La2AgAl3Ge4 (P-4m2) / DFT-r2SCAN / reflectance (450 nm): 61 % / reflectance (550 nm): 59 % / reflectance (633 nm): 60 % / reflectance (650 nm): 60 %
Li2CdSn (Fm-3m) / DFT-r2SCAN / reflectance (450 nm): 77 % / reflectance (550 nm): 77 % / reflectance (633 nm): 74 % / reflectance (650 nm): 72 %
TiCo5Ga2 (I4/mmm) / DFT-r2SCAN / reflectance (450 nm): 52 % / reflectance (550 nm): 54 % / reflectance (633 nm): 52 % / reflectance (650 nm): 51 %
TiRu4Si3 (Pmmm) / DFT-r2SCAN / reflectance (450 nm): 49 % / reflectance (550 nm): 48 % / reflectance (633 nm): 48 % / reflectance (650 nm): 48 %
Sc3Ru2Ge (P4/mmm) / DFT-r2SCAN / reflectance (450 nm): 47 % / reflectance (550 nm): 49 % / reflectance (633 nm): 56 % / reflectance (650 nm): 58 %
LaMgPt4Al2 (R-3m) / DFT-r2SCAN / reflectance (450 nm): 53 % / reflectance (550 nm): 68 % / reflectance (633 nm): 69 % / reflectance (650 nm): 70 %
SrPd4Zn6 (P-6m2) / DFT-r2SCAN / reflectance (450 nm): 60 % / reflectance (550 nm): 76 % / reflectance (633 nm): 85 % / reflectance (650 nm): 85 %
V3Ru5 (Cmmm) / DFT-r2SCAN / reflectance (450 nm): 69 % / reflectance (550 nm): 68 % / reflectance (633 nm): 67 % / reflectance (650 nm): 67 %